Q: What does CAM-B3LYP give for Cd3Se2Te2Zn in P3m1, no. 156?
A: The calculated smallest valence-to-conduction band gap at the same k-point is 3.534 eV.

Q: What does optB88-vdW give for MgTa2Ti in P4/mmm, no. 123?
A: The lowest ω_opt(Γ) (< 0 if imaginary) is 60.50 cm^-1.

Task: estimate the HSE06 result for MoPtW2 in P4/mmm, no. 123 (remark: without LO-TO splitting).
Answer: top zone-centre optical mode 227 cm^-1

Q: What does GGA-PBEsol give for Al2AsB2P3 in P3m1, no. 156?
A: The K0 is 102 GPa.

Q: What does r²SCAN give for Al2S4Sr in I422, no. 97 (-1.6% equibiaxial strain in (110))?
A: The static dielectric constant is 8.6.

Task: estimate the PET-OMat-S+D3(BJ) (machine-learned potential) result for AgCuIn2Te4 in I-4, no. 82 (at 2 GPa).
Answer: lowest ω_opt(Γ) (< 0 if imaginary) 23.33 cm^-1

Task: estimate the GGA-PBEsol result for Ge6PbSi in I-4, no. 82 (+3% equibiaxial strain in (001)).
Answer: density of electronic states g(E) within roughly 0.2 eV on either side of the Fermi level 0.053 states/eV per atom, strain energy 13.46 meV per atom and mean biaxial stress (tension positive) 2.795 GPa

Q: What does HSE06 give for VH4O2BrCl in Cm (remark: not the ground state)?
A: The magnetic moment is 0.33 μB per atom.